Simulation summary

amorphous In-Ga-Zn-O (In:Ga:Zn = 3:1:2), In atom (neighbours O at 2.08, 2.08, 2.09, 2.21 and 2.25 Å; nearest metal In at 3.18 Å; 4.88 Å from the defect) at an O vacancy with one H 2.2 Å away (charge 0; as H on metal; the missing O was bonded to 2 In and 1 Ga; the metals nearest to the vacant site are Ga at 1.7 Å, In at 2.0 Å, In at 2.4 Å, Ga at 3.4 Å and Zn at 3.5 Å)
functional: DFT-r2SCAN
remark: a learned potential made the glass; this form is never the stable one in HSE06
s contribution to the local spin moment in the PAW sphere: 0.005 electrons
p component of the local spin magnetization in the PAW sphere: 0.004 electrons
n_d↑ − n_d↓ in the atom's PAW sphere: 0.001 electrons

amorphous indium zinc oxide with an atomic In:Zn ratio of 1:5, In atom (neighbours O at 2.07, 2.08, 2.13, 2.14 and 2.18 Å; nearest metal Zn at 2.82 Å; 5.03 Å from the defect) at an O vacancy holding one H (charge 0; as H on metal; the missing O was bonded to 2 In and 1 Zn; nearest metals Zn at 2.0 Å, In at 2.1 Å, In at 2.6 Å, Zn at 2.8 Å and Zn at 3.0 Å)
functional: HSE06 on r2SCAN geometries
remark: a learned potential made the glass; it may ionize in a larger cell; this form is never the stable one in HSE06
s contribution to the local spin moment in the PAW sphere: 0.003 electrons
p component of the local spin magnetization in the PAW sphere: 0.003 electrons
n_d↑ − n_d↓ in the atom's PAW sphere: 0.001 electrons

amorphous In-Ga-Zn-O (In:Ga:Zn = 4:1:1), In atom (neighbours O at 2.08, 2.11, 2.11 and 2.24 Å; nearest metal Ga at 2.66 Å; 3.11 Å from the defect) at an O vacancy holding one H (charge 0; as H on metal; the missing O was bonded to 3 In; nearest metals In at 1.9 Å, In at 2.3 Å, In at 2.8 Å, In at 3.1 Å and Ga at 3.1 Å)
functional: DFT-r2SCAN
remark: a learned potential made the glass; the structure isn't a minimum in HSE06; this form is never the stable one in HSE06
s contribution to the local spin moment in the PAW sphere: 0.066 electrons
p component of the local spin magnetization in the PAW sphere: 0.049 electrons
n_d↑ − n_d↓ in the atom's PAW sphere: 0.013 electrons

amorphous gallium zinc oxide with an atomic Ga:Zn ratio of 1:2, Ga atom (neighbours O at 1.83, 1.89, 1.91, 1.92 and 2.11 Å; nearest metal Ga at 2.71 Å; 4.63 Å from the defect) at an O vacancy (charge +1; the missing O was bonded to 2 Ga and 1 Zn; nearest metals Zn at 1.4 Å, Ga at 2.1 Å, Ga at 2.5 Å, Ga at 2.7 Å and Ga at 3.3 Å)
functional: DFT-r2SCAN
remark: a learned potential made the glass; this form is never the stable one in HSE06
s contribution to the local spin moment in the PAW sphere: 0.002 electrons
p component of the local spin magnetization in the PAW sphere: 0.000 electrons
n_d↑ − n_d↓ in the atom's PAW sphere: 0.001 electrons

Ga2O3 in the amorphous state, Ga atom (neighbours O at 1.85, 1.85 and 1.89 Å; nearest metal Ga at 2.82 Å; 1.41 Å from the defect) with the most spin in its sphere at an O vacancy with one H 2.9 Å away (charge 0; as H on metal; the missing O was bonded to 3 Ga; the metals nearest to the vacant site are Ga at 1.4 Å, Ga at 1.8 Å, Ga at 2.6 Å, Ga at 3.4 Å and Ga at 3.5 Å)
functional: DFT-r2SCAN
remark: a learned potential made the glass; this form is never the stable one in HSE06
s contribution to the local spin moment in the PAW sphere: 0.112 electrons
p component of the local spin magnetization in the PAW sphere: 0.108 electrons
n_d↑ − n_d↓ in the atom's PAW sphere: 0.008 electrons

InGaZnO4 in a low-density amorphous state at 5.53 g/cm³, In atom (neighbours O at 2.09, 2.13, 2.16, 2.23, 2.26 and 2.51 Å; nearest metal Ga at 3.12 Å; 3.73 Å from the defect) at an O vacancy holding one H (charge 0; as H on metal; the missing O was bonded to 1 In, 1 Ga and 1 Zn; nearest metals Ga at 1.7 Å, Zn at 2.2 Å, In at 2.6 Å, Zn at 3.1 Å and Zn at 3.5 Å)
functional: LAK on r2SCAN geometries
remark: a learned potential made the glass; this form is never the stable one in HSE06
s contribution to the local spin moment in the PAW sphere: 0.001 electrons
p component of the local spin magnetization in the PAW sphere: 0.000 electrons
n_d↑ − n_d↓ in the atom's PAW sphere: 0.000 electrons

amorphous Ga-Zn oxide (Ga:Zn = 1:1), H atom (neighbours Ga at 1.64 Å (which has 3 O), Ga at 1.80 Å (3 O); nearest O at 2.62 and 2.70 Å) at an O vacancy holding one H (charge 0; as H on metal; the missing O was bonded to 2 Ga and 1 Zn; nearest metals Ga at 1.7 Å, Ga at 1.9 Å, Zn at 2.3 Å, Zn at 3.0 Å and Zn at 3.3 Å)
functional: HSE06 on r2SCAN geometries
remark: a learned potential made the glass; it may ionize in a larger cell; this form is never the stable one in HSE06
s contribution to the local spin moment in the PAW sphere: 0.014 electrons

amorphous indium gallium oxide with an atomic In:Ga ratio of 2:1, Ga atom (neighbours O at 1.85, 1.86 and 1.88 Å; H at 1.59 Å; nearest metal Ga at 3.04 Å; 1.59 Å from the defect) at an O vacancy with one H 2.7 Å away (charge 0; as H on metal; the missing O was bonded to 2 In and 2 Ga; the metals nearest to the vacant site are In at 1.9 Å, Ga at 2.1 Å, In at 2.2 Å, Ga at 2.5 Å and Ga at 3.6 Å)
functional: HSE06 on r2SCAN geometries
remark: a learned potential made the glass; this form is never the stable one in HSE06
s contribution to the local spin moment in the PAW sphere: 0.004 electrons
p component of the local spin magnetization in the PAW sphere: 0.013 electrons
n_d↑ − n_d↓ in the atom's PAW sphere: 0.003 electrons

amorphous indium gallium oxide with an atomic In:Ga ratio of 1:5, Ga atom (neighbours O at 1.89, 1.92, 1.97, 1.99 and 2.25 Å; nearest metal Ga at 2.76 Å; 1.4 Å from the defect) at an O vacancy with one H 3.3 Å away (charge 0; as H on metal; the missing O was bonded to 3 Ga; the metals nearest to the vacant site are Ga at 1.4 Å, Ga at 1.8 Å, Ga at 2.2 Å, Ga at 3.2 Å and Ga at 3.6 Å)
functional: DFT-r2SCAN
remark: a learned potential made the glass; this form is never the stable one in HSE06
s contribution to the local spin moment in the PAW sphere: 0.022 electrons
p component of the local spin magnetization in the PAW sphere: 0.035 electrons
n_d↑ − n_d↓ in the atom's PAW sphere: 0.018 electrons

amorphous gallium zinc oxide with an atomic Ga:Zn ratio of 5:1, Ga atom (neighbours O at 1.83, 1.85 and 1.87 Å; H at 1.61 Å; nearest metal Ga at 3.09 Å; 1.61 Å from the defect) at an O vacancy holding one H (charge 0; as H on metal; the missing O was bonded to 3 Ga; nearest metals Ga at 2.0 Å, Ga at 2.0 Å, Ga at 2.1 Å, Ga at 3.2 Å and Ga at 3.4 Å)
functional: DFT-r2SCAN
remark: a learned potential made the glass; it may ionize in a larger cell; this form is never the stable one in HSE06
s contribution to the local spin moment in the PAW sphere: 0.012 electrons
p component of the local spin magnetization in the PAW sphere: 0.012 electrons
n_d↑ − n_d↓ in the atom's PAW sphere: 0.002 electrons

amorphous In-Ga oxide (In:Ga = 1:2), In atom (neighbours O at 2.06, 2.12, 2.13 and 2.31 Å; nearest metal Ga at 3.11 Å; 2.02 Å from the defect) with the most spin in its sphere at an O vacancy (charge +1; the missing O was bonded to 1 In and 2 Ga; nearest metals Ga at 2.0 Å, In at 2.0 Å, Ga at 2.5 Å, Ga at 3.0 Å and Ga at 3.4 Å)
functional: HSE06 on r2SCAN geometries
remark: a learned potential made the glass; this form is never the stable one in HSE06
s contribution to the local spin moment in the PAW sphere: 0.125 electrons
p component of the local spin magnetization in the PAW sphere: 0.080 electrons
n_d↑ − n_d↓ in the atom's PAW sphere: 0.011 electrons